Simulation summary

Calculations on an orthorhombic WGeSi(001) slab in No. 63 (9.2-Å-thick slab) with r²SCAN (remark: doubtful: it includes the strain energy of another functional's geometry) yield a specific surface energy of 2.06 J/m2.
With optB86b-vdW, we obtain for tetragonal intermetallic ThPd4Al8 in No. 139 a DOS within ~0.4 eV of E_F of 0.344 states/eV per atom.